Calculated properties

At the anisotropic Eliashberg theory in PBEsol level, FeRuSi (Pnma) shows a superconducting critical temperature Tc (anisotropic Migdal–Eliashberg) of 0.0 K.

At the anisotropic Eliashberg theory in PBEsol level, YFeSi (P4/nmm) shows a superconducting critical temperature Tc (anisotropic Migdal–Eliashberg) of 0.5 K.